Simulation summary

Al2B3N5 in Cm, neutral N vacancy (site 1 of 5), 30-atom cell by HSEsol (remark: doubtful) → net spin magnetic moment per cell 0.000 μB, maximum atom-resolved spin moment 0.000 μB
tetragonal GeO2, Fe incorporated on the Ge sublattice, 25% Fe by PBEsol → net spin magnetic moment per cell 2.009 μB, maximum atom-resolved spin moment 1.491 μB
orthorhombic InGaZnO4 in Imma, #74, neutral antisite Zn on the In sublattice, 28-atom cell by PBE+D3 → net spin magnetic moment per cell 1 μB, maximum atom-resolved spin moment 0.134 μB
rhombohedral CrFeO3 in R-3, #148, Cd incorporated on the Fe sublattice, 1 in 8 by PBE → net spin magnetic moment per cell 12 μB, maximum atom-resolved spin moment 3.507 μB
trigonal MgCdZn4O6 in P3m1, #156, Mn incorporated on the Zn sublattice (site 2 of 4), 25% Mn by PBE+U → net spin magnetic moment per cell 4.975 μB, maximum atom-resolved spin moment 4.467 μB
4H-SiC, neutral interstitial C, 32-atom cell by optB86b-vdW (remark: doubtful: the moment doesn't fit the electron count, so bands are partly filled on this k-mesh) → net spin magnetic moment per cell 0.836 μB, maximum atom-resolved spin moment 0.192 μB
In3AlP3As in R3m, neutral Al vacancy, 32-atom cell by PBE (remark: doubtful: the moment doesn't fit the electron count, so bands are partly filled on this k-mesh) → net spin magnetic moment per cell 1.889 μB, maximum atom-resolved spin moment 0.141 μB
monoclinic CdZnO2 in Cm, #8, neutral vacant Zn site (site 3 of 3), 36-atom cell by PBE (remark: doubtful: the moment doesn't fit the electron count, so bands are partly filled on this k-mesh) → net spin magnetic moment per cell 1.744 μB, maximum atom-resolved spin moment 0.231 μB
monoclinic GeSiN2O in Cm, #8, Bi incorporated on the Ge sublattice, 16.7% Bi by RPBE → net spin magnetic moment per cell 1 μB, maximum atom-resolved spin moment 0.290 μB
normal spinel Zn2SnO4 in Fd-3m, N substituting for O, 6.25% N by RPBE+D3 → net spin magnetic moment per cell 1 μB, maximum atom-resolved spin moment 0.377 μB
BiSbS3, Sn incorporated on the Bi sublattice in a sheet, 1 in 4 by HSEsol (remark: doubtful) → net spin magnetic moment per cell 0.500 μB, maximum atom-resolved spin moment 0.125 μB
trigonal In4TeSe2S in P3m1, #156, As incorporated on the Se sublattice (site 2 of 2), 25% As by PBE+D3(BJ) (remark: doubtful) → net spin magnetic moment per cell 0.137 μB, maximum atom-resolved spin moment 0.027 μB
ScInN2 in P3m1, O substituting for N (site 4 of 6), 1 in 18 by r²SCAN (remark: doubtful) → net spin magnetic moment per cell 0.500 μB, maximum atom-resolved spin moment 0.041 μB
K2GeAs2 in C2/c, Sn substituting for As, 1 in 12 by r²SCAN → net spin magnetic moment per cell 1 μB, maximum atom-resolved spin moment 0.177 μB
hexagonal Ge3Si3N8 in P-6, #174, Ga incorporated on the Ge sublattice, 1 in 6 by PBEsol (remark: doubtful) → net spin magnetic moment per cell 0.455 μB, maximum atom-resolved spin moment 0.093 μB
RbSn2AsBr2 in P-6m2, Te substituting for Br, 1 in 8 by r²SCAN (remark: doubtful: the moment doesn't fit the electron count, so bands are partly filled on this k-mesh) → net spin magnetic moment per cell 0.769 μB, maximum atom-resolved spin moment 0.079 μB